1. Al(CH3)2F on the (111) surface of molybdenum: RPBE//rev-vdW-DF2 (remark: the same calculation in rev-vdW-DF2 missed its lab check on binding energies) ΔG_ads (harmonic approximation, 200 °C, 10 Pa) -0.54 eV, ΔG_ads (harmonic approximation, 300 °C, 10 Pa) -0.25 eV, ΔG_ads (harmonic approximation, 400 °C, 10 Pa) 0.04 eV